DFT results

compound & symmetry & case & functional & tensile surface stress averaged over directions [N/m] \\
\hline
Co3Ge2 & R-3m & (10-11) surface, ending in CoGe over Ge & DFT-r2SCAN & 2.0 \\
Y3Cu4Si4 & Immm & (100) surface, ending in Y3Cu4Si4 over Y3Cu4Si4 & DFT-r2SCAN & 1.6 \\